- amorphous Ga-Zn oxide (Ga:Zn = 1:5), O atom (of a hydroxyl; neighbours Zn at 2.00 Å (which has 4 O), Zn at 2.11 Å (4 O), Zn at 2.14 Å (4 O); H at 0.972 Å; 0.97 Å from the defect) at interstitial H (charge +1; as a hydroxyl; nearest metals Zn at 2.4 Å, Zn at 2.5 Å, Zn at 2.5 Å, Zn at 2.6 Å and Zn at 2.6 Å), 1 eV broadening, energy scale calibrated to ZnO's measured peak: r2SCAN with a full core hole (remark: not checked against measurements; a learned potential made the glass) peak cross-section of the O K-edge absorption (1st of 3 peaks) 1.12 Mb, peak cross-section of the O K-edge absorption (2nd of 3 peaks) 1.28 Mb, peak cross-section of the O K-edge absorption (3rd of 3 peaks) 0.39 Mb
- amorphous GaZnO_x (Ga/Zn = 5/1), O atom (neighbours Ga at 1.81 Å (which has 4 O), Ga at 1.89 Å (5 O), Ga at 2.02 Å (5 O)), defect-free, melt-quenched sample 1, broadened by 1 eV, energy scale aligned to the experimental peak of ZnO: LAK with a full core hole on r2SCAN geometries (remark: not checked against measurements; a learned potential made the glass) peak cross-section of the O K-edge absorption (1st of 2 peaks) 1.26 Mb, peak cross-section of the O K-edge absorption (2nd of 2 peaks) 0.49 Mb